DFT results

Formula; Case; Method; Remark; Potential energy change ΔE_pot from the resting slab and far-off projectile [eV]
bare monoclinic HfO2(-111); one impact of a neutral 25 eV N atom, incident along the normal, on a line that passes 0.80 Å from O 1.2 Å below the top and 1.59 Å from Hf 1.2 Å below the top, slab at 0 K, at the moment of the greatest force on the projectile; r²SCAN; "not checked against measurements; one trajectory, not a mean"; 9.19
clean Si0.5Ge0.5(100)-p(2×2) surface with buckled dimers; one impact of a neutral 50 eV Ar atom, incident along the surface normal, impact point 0.1 Å from the centre of the widest gap among the topmost atoms, path 0.51 Å from Ge at 2.9 Å below the top and 1.52 Å from Ge at 4.3 Å below the top, substrate at 0 K, snapshot at maximum force on the projectile; PBEsol on r2SCAN geometries; "not checked against measurements; one trajectory, not a mean"; 27.50
α-quartz SiO2(0001) with 9.7 geminal silanols per nm² after 6.3 OH per nm² were exchanged for Cl; one impact of a neutral 25 eV Ar atom, normal incidence, b(Cl) = 1.52 Å and b(O) = 1.33 Å, with Cl 0.7 Å above and O 2.2 Å below the top, Ts = 0 K, taken at maximum projectile force; r2SCAN+rVV10 on r2SCAN geometries; "not checked against measurements; one trajectory, not a mean"; 9.91
bare a-InGaZnO4; one impact of a neutral 5 eV Cl atom, along the surface normal, aiming point 0.1 Å from the uppermost In atom, trajectory missing O at the top by 1.69 Å and In 1.2 Å below the top by 0.10 Å, 0 K slab, at the instant of maximum force on the projectile; PBEsol on r2SCAN geometries; "not checked against measurements; one trajectory, not a mean; a learned potential made the glass"; 2.90
H/Si(100)-(2×1) (two H per dimer, one on each atom); one impact of a neutral 25 eV Xe atom, impinging normally, impact parameters 1.92 Å (Si, 1.2 Å below the top) and 0.14 Å (Si, 2.5 Å below the top), slab 0 K, at the peak-force instant for the projectile; r²SCAN; "not checked against measurements; one trajectory, not a mean"; 8.20
pristine TiN(100); one impact of a neutral 50 eV Ar atom, incident at 75° from the normal, on a line that passes 1.24 Å from N at the top and 1.97 Å from Ti 0.2 Å below the top, slab at 0 K, at the moment of the greatest force on the projectile; r2SCAN+rVV10 on r2SCAN geometries; "not checked against measurements; one trajectory, not a mean"; 4.85
amorphous Al2O3 bearing F, in a rearranged configuration; one impact of a neutral 5 eV H atom, normal incidence, b(F) = 1.32 Å and b(Al) = 1.45 Å, with F 0.7 Å above and Al 0.5 Å below the top, Ts = 0 K, taken at maximum projectile force; r²SCAN; "not checked against measurements; one trajectory, not a mean; a learned potential made the glass"; 2.60
(2×1)-O phase on Mo(110), with half a monolayer of O in threefold hollow sites; one impact of a neutral 25 eV Ar atom, incident along the surface normal, impact point 0.1 Å from the centre of the widest gap among the topmost atoms, path 1.57 Å from Mo at 0.1 Å below the top and 1.60 Å from Mo at 0.1 Å below the top, substrate at 0 K, snapshot at maximum force on the projectile; r²SCAN; "not checked against measurements; one trajectory, not a mean"; 14.06
rearranged form of bare β-Si3N4(0001); one impact of a neutral 25 eV Ar atom, incident along the normal, on a line that passes 0.67 Å from N 0.5 Å below the top and 1.64 Å from Si 0.9 Å below the top, slab at 0 K, at the moment of the greatest force on the projectile; RPBE on r2SCAN geometries; "not checked against measurements; one trajectory, not a mean"; 9.17